GaAlBAs3 (P3m1), at a pressure of 7.5 GPa
functional: r2SCAN0
theoretical min. direct gap: 2.179 eV

HgZnSSe (P63mc)
functional: HSE
V/N: 24 Å3/atom